DFT results

According to r2SCAN, KHf5Se8 [C2/m, #12] has a shear modulus of 28 GPa and a Young's modulus of elasticity of 72 GPa.

At the r2SCAN level, Li3Cu4O8 [P-1, #2] shows a shear modulus of 31 GPa and a Young's modulus of elasticity of 80 GPa.

At the r2SCAN level, MnSn [Pnma, #62] shows a shear modulus of 21 GPa and a Young's modulus of elasticity of 56 GPa.

According to r2SCAN, Ta3B2C2 [P63/mmc] has a shear modulus of 199 GPa and a Young's modulus of elasticity of 496 GPa.